According to HISS, interstitial H near the interface of nitrided SiO2 on 4H-SiC(11-20) (5.3 Å into the 4H-SiC from interface 2, bonded to 1 C + 1 Si at charge +1, bonded to 4 Si at charge -1) (remark: one site in one model; a metastable level in HSE06; the same calculation in HSE06 missed its lab check) has a thermodynamic charge-state transition energy (+1/0) measured from the valence band top of 4H-SiC of 2.83 eV.

According to B2GP-PLYP-D3(BJ)//ωB97X-D3(BJ), the gas-phase dissociative electron attachment e⁻ + Ir(acac)2 → Ir(acac)⁻ + acac (acac: acetylacetonato) (remark: not checked against measurements; a ground state's spin is unsure) has a 0 K thermochemical limit for the reaction of 4.51 eV.